First-principles data

Q: What does DD-r2SCANH give for a neutral O interstitial in Al5N3O3 (Pmm2) (44-atom cell)?
A: The calculated widest gap near the Fermi level is 6.546 eV and the calculated gap between filled and empty levels is 6.546 eV.

Q: What does DFT-HSE06 give for a neutral sodium self-interstitial (Na_i) in rhombohedral Na2LiIrCl6 (R3) (40 atoms/cell)?
A: The calculated widest gap near the Fermi level is 2.567 eV, the net spin moment of the cell is 1 μB and the largest spin moment on one atom is 0.223 μB.

Task: estimate the DFT-HSE06 result for cobalt incorporated on the silver sublattice (Co_Ag) in trigonal RbKAg2Te2 (P-3m1) (substituted fraction x = 1/8).
Answer: calculated widest gap near the Fermi level 1.244 eV, calculated gap between filled and empty levels 1.244 eV, net spin moment of the cell 2 μB and largest spin moment on one atom 1.963 μB

Task: estimate the DFT (LDA) result for a neutral tellurium vacancy (V_Te) (site 6 of 6) in trigonal CdHgZnTe3 (P3m1) (36 atoms/cell).
Answer: calculated widest gap near the Fermi level 0.311 eV and calculated gap between filled and empty levels 0.311 eV

Q: What does DFT-HSE06 give for gallium incorporated on the manganese sublattice (Ga_Mn) in orthorhombic Cu2MnZrS4 (Fmm2) (substituted fraction x = 1/4) (remark: doubtful: the moment doesn't fit the electron count, so bands are partly filled on this k-mesh)?
A: The calculated widest gap near the Fermi level is 1.478 eV, the calculated gap between filled and empty levels is 0.000 eV, the net spin moment of the cell is 4.5 μB and the largest spin moment on one atom is 4.343 μB.

Q: What does GW (G₀W₀@PBE) give for monoclinic In5AlP5As (Pm)?
A: The calculated widest gap near the Fermi level is 1.258 eV and the calculated gap between filled and empty levels is 1.258 eV.

Task: estimate the r2SCANh result for monoclinic InGa4AlSb6 (P2).
Answer: calculated widest gap near the Fermi level 0.962 eV and calculated gap between filled and empty levels 0.962 eV

Task: estimate the RS-DDH result for SiWO5 (C2/c).
Answer: calculated widest gap near the Fermi level 4.433 eV and calculated gap between filled and empty levels 4.433 eV

Q: What does DD-RSH-CAM give for a neutral S-on-Se antisite (next to 3 Pt) in Sn3PtS6Se2 (P3m1) (36-atom cell)?
A: The calculated widest gap near the Fermi level is 1.274 eV and the calculated gap between filled and empty levels is 1.274 eV.

Task: estimate the r2SCAN+SOC result for mercury incorporated on the gallium sublattice (Hg_Ga) (next to 3 N and 1 P) in monoclinic Ga3Al5N4P4 (Pm) (substituted fraction x = 1/6) (remark: doubtful).
Answer: calculated widest gap near the Fermi level 0.380 eV

Task: estimate the HISS result for hexagonal GST147.
Answer: calculated widest gap near the Fermi level 0.646 eV and calculated gap between filled and empty levels 0.646 eV
When GeSb4Te7 (amorphous) is measured, the optical gap is 0.5 eV (film, optical transmission).

Q: What does DFT-HSE06 give for orthorhombic MgZn3STe3 (Amm2)?
A: The calculated widest gap near the Fermi level is 1.419 eV and the calculated gap between filled and empty levels is 1.419 eV.